G0W0@r²SCAN run on titanium nickel hydride TiNiH3 in Cmcm finished: inelastic lifetime τ of 2 eV electrons in the G0W0 approximation = 2.5 fs, G0W0 electron inelastic mean free path at 2 eV = 0.5 nm, G0W0 electron inelastic mean free path at 5 eV = 0.2 nm, inelastic lifetime τ of 2 eV holes in the G0W0 approximation = 4.4 fs, hole IMFP at 2 eV (G0W0) = 0.6 nm
G0W0@r²SCAN run on Au6Sn5 in C2/c, start: r²SCAN finished: inelastic lifetime τ of 2 eV electrons in the G0W0 approximation = 12.9 fs, G0W0 electron inelastic mean free path at 2 eV = 8.4 nm, inelastic lifetime τ of 2 eV holes in the G0W0 approximation = 11.4 fs, hole IMFP at 2 eV (G0W0) = 5.9 nm, G0W0 electron inelastic mean free path at 5 eV = 1.2 nm
G0W0@r²SCAN run on Ag-Hg compound AgHg3 in Pm-3m finished: inelastic lifetime τ of 2 eV electrons in the G0W0 approximation = 12.0 fs, G0W0 electron inelastic mean free path at 2 eV = 16.3 nm, G0W0 electron inelastic mean free path at 5 eV = 3.9 nm, inelastic lifetime τ of 2 eV holes in the G0W0 approximation = 9.3 fs, hole IMFP at 2 eV (G0W0) = 9.4 nm
G0W0@r²SCAN run on AsTe2 in P-3m1 finished: inelastic lifetime τ of 2 eV electrons in the G0W0 approximation = 9.3 fs, G0W0 electron inelastic mean free path at 2 eV = 11.4 nm, G0W0 electron inelastic mean free path at 5 eV = 2.4 nm, inelastic lifetime τ of 2 eV holes in the G0W0 approximation = 6.2 fs, hole IMFP at 2 eV (G0W0) = 8.1 nm
G0W0@r²SCAN run on HfTaN2 in P4/mmm finished: inelastic lifetime τ of 2 eV electrons in the G0W0 approximation = 6.1 fs, G0W0 electron inelastic mean free path at 2 eV = 4.2 nm, G0W0 electron inelastic mean free path at 5 eV = 1.2 nm, inelastic lifetime τ of 2 eV holes in the G0W0 approximation = 5.0 fs, hole IMFP at 2 eV (G0W0) = 5.2 nm
G0W0@r²SCAN run on Mn-Fe-Ni compound Mn2Fe3Ni3 in P-4m2, start: r²SCAN finished: inelastic lifetime τ of 2 eV electrons in the G0W0 approximation = 4.1 fs, G0W0 electron inelastic mean free path at 2 eV = 1.5 nm, inelastic lifetime τ of 2 eV holes in the G0W0 approximation = 6.7 fs, hole IMFP at 2 eV (G0W0) = 0.8 nm, G0W0 electron inelastic mean free path at 5 eV = 0.9 nm, majority-to-minority spin ratio of the inelastic mean free path of 2 eV electrons in the G₀W₀ approximation = 26.1
G0W0@r²SCAN run on aurostibite (AuSb2), start: r²SCAN finished: inelastic lifetime τ of 2 eV electrons in the G0W0 approximation = 8.0 fs, G0W0 electron inelastic mean free path at 2 eV = 3.9 nm, inelastic lifetime τ of 2 eV holes in the G0W0 approximation = 8.3 fs, hole IMFP at 2 eV (G0W0) = 5.0 nm, G0W0 electron inelastic mean free path at 5 eV = 1.4 nm
G0W0@r²SCAN run on AuHgCd in P3m1 finished: inelastic lifetime τ of 2 eV electrons in the G0W0 approximation = 14.6 fs, G0W0 electron inelastic mean free path at 2 eV = 17.7 nm, G0W0 electron inelastic mean free path at 5 eV = 4.7 nm, inelastic lifetime τ of 2 eV holes in the G0W0 approximation = 11.3 fs, hole IMFP at 2 eV (G0W0) = 12.1 nm
G0W0@r²SCAN run on mercury tin arsenide HgSn2As2 in R-3m finished: inelastic lifetime τ of 2 eV electrons in the G0W0 approximation = 11.3 fs, G0W0 electron inelastic mean free path at 2 eV = 9.2 nm, G0W0 electron inelastic mean free path at 5 eV = 2.1 nm, inelastic lifetime τ of 2 eV holes in the G0W0 approximation = 5.1 fs, hole IMFP at 2 eV (G0W0) = 4.4 nm
G0W0@r²SCAN run on Y-Mg-Ag compound Y2MgAg6 in I4/mmm, start: r²SCAN finished: inelastic lifetime τ of 2 eV electrons in the G0W0 approximation = 5.9 fs, G0W0 electron inelastic mean free path at 2 eV = 2.3 nm, inelastic lifetime τ of 2 eV holes in the G0W0 approximation = 6.0 fs, hole IMFP at 2 eV (G0W0) = 3.6 nm, G0W0 electron inelastic mean free path at 5 eV = 0.8 nm
G0W0@r²SCAN run on Ba2YGa in Cmcm, start: r²SCAN finished: inelastic lifetime τ of 2 eV electrons in the G0W0 approximation = 2.3 fs, G0W0 electron inelastic mean free path at 2 eV = 0.5 nm, inelastic lifetime τ of 2 eV holes in the G0W0 approximation = 1.3 fs, hole IMFP at 2 eV (G0W0) = 0.5 nm, G0W0 electron inelastic mean free path at 5 eV = 0.2 nm
G0W0@r²SCAN run on Ag-Zn compound AgZn3 in P-6m2 finished: inelastic lifetime τ of 2 eV electrons in the G0W0 approximation = 24.5 fs, G0W0 electron inelastic mean free path at 2 eV = 30.2 nm, G0W0 electron inelastic mean free path at 5 eV = 6.0 nm, inelastic lifetime τ of 2 eV holes in the G0W0 approximation = 13.7 fs, hole IMFP at 2 eV (G0W0) = 17.5 nm
G0W0@r²SCAN run on ZrTi2 in C2/m, start: r²SCAN finished: inelastic lifetime τ of 2 eV electrons in the G0W0 approximation = 2.7 fs, G0W0 electron inelastic mean free path at 2 eV = 0.7 nm, inelastic lifetime τ of 2 eV holes in the G0W0 approximation = 2.8 fs, hole IMFP at 2 eV (G0W0) = 0.7 nm, G0W0 electron inelastic mean free path at 5 eV = 0.3 nm
G0W0@r²SCAN run on Ag-Zn-Ga compound Ag3Zn2Ga in P-3m1 finished: inelastic lifetime τ of 2 eV electrons in the G0W0 approximation = 18.6 fs, G0W0 electron inelastic mean free path at 2 eV = 19.9 nm, G0W0 electron inelastic mean free path at 5 eV = 4.3 nm, inelastic lifetime τ of 2 eV holes in the G0W0 approximation = 13.9 fs, hole IMFP at 2 eV (G0W0) = 14.8 nm
G0W0@r²SCAN run on W-Mo compound WMo3 in Fm-3m finished: inelastic lifetime τ of 2 eV electrons in the G0W0 approximation = 12.3 fs, G0W0 electron inelastic mean free path at 2 eV = 6.1 nm, G0W0 electron inelastic mean free path at 5 eV = 1.6 nm, inelastic lifetime τ of 2 eV holes in the G0W0 approximation = 14.6 fs, hole IMFP at 2 eV (G0W0) = 7.5 nm
G0W0@r²SCAN run on GeTaS3 in Pnma, start: r²SCAN finished: inelastic lifetime τ of 2 eV electrons in the G0W0 approximation = 3.4 fs, G0W0 electron inelastic mean free path at 2 eV = 0.7 nm, inelastic lifetime τ of 2 eV holes in the G0W0 approximation = 4.4 fs, hole IMFP at 2 eV (G0W0) = 1.1 nm, G0W0 electron inelastic mean free path at 5 eV = 0.4 nm
G0W0@r²SCAN run on KY2CCl2 in P6_3/mmc, start: r²SCAN finished: inelastic lifetime τ of 2 eV electrons in the G0W0 approximation = 3.4 fs, G0W0 electron inelastic mean free path at 2 eV = 1.0 nm, inelastic lifetime τ of 2 eV holes in the G0W0 approximation = 6.7 fs, hole IMFP at 2 eV (G0W0) = 0.8 nm, G0W0 electron inelastic mean free path at 5 eV = 0.4 nm
G0W0@r²SCAN run on Pd-In-Sn compound Pd2InSn in Fm-3m finished: inelastic lifetime τ of 2 eV electrons in the G0W0 approximation = 13.0 fs, G0W0 electron inelastic mean free path at 2 eV = 14.0 nm, G0W0 electron inelastic mean free path at 5 eV = 3.7 nm, inelastic lifetime τ of 2 eV holes in the G0W0 approximation = 13.7 fs, hole IMFP at 2 eV (G0W0) = 6.4 nm
G0W0@r²SCAN run on Mg-Au-Zn compound MgAu4Zn3 in R-3m, start: r²SCAN finished: inelastic lifetime τ of 2 eV electrons in the G0W0 approximation = 21.0 fs, G0W0 electron inelastic mean free path at 2 eV = 25.9 nm, inelastic lifetime τ of 2 eV holes in the G0W0 approximation = 14.6 fs, hole IMFP at 2 eV (G0W0) = 15.1 nm, G0W0 electron inelastic mean free path at 5 eV = 4.5 nm
G0W0@r²SCAN run on scandium telluride ScTe in P-6m2 finished: inelastic lifetime τ of 2 eV electrons in the G0W0 approximation = 3.3 fs, G0W0 electron inelastic mean free path at 2 eV = 0.8 nm, G0W0 electron inelastic mean free path at 5 eV = 0.7 nm, inelastic lifetime τ of 2 eV holes in the G0W0 approximation = 12.1 fs, hole IMFP at 2 eV (G0W0) = 3.9 nm
G0W0@r²SCAN run on Li-Pt-In compound Li3Pt2In3 in P-4m2 finished: inelastic lifetime τ of 2 eV electrons in the G0W0 approximation = 9.6 fs, G0W0 electron inelastic mean free path at 2 eV = 8.3 nm, G0W0 electron inelastic mean free path at 5 eV = 2.0 nm, inelastic lifetime τ of 2 eV holes in the G0W0 approximation = 7.5 fs, hole IMFP at 2 eV (G0W0) = 4.5 nm
G0W0@r²SCAN run on tin antimonide SnSb4 in R-3m finished: inelastic lifetime τ of 2 eV electrons in the G0W0 approximation = 9.7 fs, G0W0 electron inelastic mean free path at 2 eV = 13.5 nm, G0W0 electron inelastic mean free path at 5 eV = 2.9 nm, inelastic lifetime τ of 2 eV holes in the G0W0 approximation = 8.5 fs, hole IMFP at 2 eV (G0W0) = 9.2 nm
G0W0@r²SCAN run on Mg-Hg compound MgHg3 in Pm-3m finished: inelastic lifetime τ of 2 eV electrons in the G0W0 approximation = 11.7 fs, G0W0 electron inelastic mean free path at 2 eV = 18.0 nm, G0W0 electron inelastic mean free path at 5 eV = 3.4 nm, inelastic lifetime τ of 2 eV holes in the G0W0 approximation = 9.5 fs, hole IMFP at 2 eV (G0W0) = 11.1 nm
G0W0@r²SCAN run on In-Bi compound In5Bi3 in I4/mcm finished: inelastic lifetime τ of 2 eV electrons in the G0W0 approximation = 11.3 fs, G0W0 electron inelastic mean free path at 2 eV = 7.6 nm, G0W0 electron inelastic mean free path at 5 eV = 1.5 nm, inelastic lifetime τ of 2 eV holes in the G0W0 approximation = 5.4 fs, hole IMFP at 2 eV (G0W0) = 3.7 nm
G0W0@r²SCAN run on Sc-Mo compound Sc4Mo3 in R-3, start: r²SCAN finished: inelastic lifetime τ of 2 eV electrons in the G0W0 approximation = 3.9 fs, G0W0 electron inelastic mean free path at 2 eV = 0.6 nm, inelastic lifetime τ of 2 eV holes in the G0W0 approximation = 4.1 fs, hole IMFP at 2 eV (G0W0) = 0.5 nm, G0W0 electron inelastic mean free path at 5 eV = 0.2 nm
G0W0@r²SCAN run on Ti-Ni-Pd compound TiNiPd2 in Cmcm, start: r²SCAN finished: inelastic lifetime τ of 2 eV electrons in the G0W0 approximation = 4.1 fs, G0W0 electron inelastic mean free path at 2 eV = 1.1 nm, inelastic lifetime τ of 2 eV holes in the G0W0 approximation = 6.9 fs, hole IMFP at 2 eV (G0W0) = 1.1 nm, G0W0 electron inelastic mean free path at 5 eV = 0.9 nm
G0W0@r²SCAN run on C15 ZrCr2, start: r²SCAN finished: inelastic lifetime τ of 2 eV electrons in the G0W0 approximation = 6.8 fs, G0W0 electron inelastic mean free path at 2 eV = 1.5 nm, inelastic lifetime τ of 2 eV holes in the G0W0 approximation = 3.8 fs, hole IMFP at 2 eV (G0W0) = 0.7 nm, G0W0 electron inelastic mean free path at 5 eV = 0.6 nm
G0W0@r²SCAN run on lead zirconium sulfide PbZr4S7 in R-3m, start: r²SCAN finished: inelastic lifetime τ of 2 eV electrons in the G0W0 approximation = 2.4 fs, G0W0 electron inelastic mean free path at 2 eV = 0.9 nm, inelastic lifetime τ of 2 eV holes in the G0W0 approximation = 9.8 fs, hole IMFP at 2 eV (G0W0) = 3.3 nm, G0W0 electron inelastic mean free path at 5 eV = 0.5 nm
G0W0@r²SCAN run on Ag-Cd-In compound Ag3Cd2In in P2/c, start: r²SCAN finished: inelastic lifetime τ of 2 eV electrons in the G0W0 approximation = 17.3 fs, G0W0 electron inelastic mean free path at 2 eV = 17.6 nm, inelastic lifetime τ of 2 eV holes in the G0W0 approximation = 13.3 fs, hole IMFP at 2 eV (G0W0) = 14.8 nm, G0W0 electron inelastic mean free path at 5 eV = 4.2 nm
G0W0@r²SCAN run on Cs2YBi in Cmcm, start: r²SCAN finished: inelastic lifetime τ of 2 eV electrons in the G0W0 approximation = 2.0 fs, G0W0 electron inelastic mean free path at 2 eV = 0.6 nm, inelastic lifetime τ of 2 eV holes in the G0W0 approximation = 4.5 fs, hole IMFP at 2 eV (G0W0) = 1.0 nm, G0W0 electron inelastic mean free path at 5 eV = 0.2 nm
G0W0@r²SCAN run on Sr-Ca-Ga compound SrCaGa4 in P6/mmm finished: inelastic lifetime τ of 2 eV electrons in the G0W0 approximation = 5.1 fs, G0W0 electron inelastic mean free path at 2 eV = 3.5 nm, G0W0 electron inelastic mean free path at 5 eV = 0.9 nm, inelastic lifetime τ of 2 eV holes in the G0W0 approximation = 2.4 fs, hole IMFP at 2 eV (G0W0) = 1.8 nm
G0W0@r²SCAN run on Al2Si in P63/mmc finished: inelastic lifetime τ of 2 eV electrons in the G0W0 approximation = 12.4 fs, G0W0 electron inelastic mean free path at 2 eV = 16.4 nm, G0W0 electron inelastic mean free path at 5 eV = 3.3 nm, inelastic lifetime τ of 2 eV holes in the G0W0 approximation = 9.6 fs, hole IMFP at 2 eV (G0W0) = 12.1 nm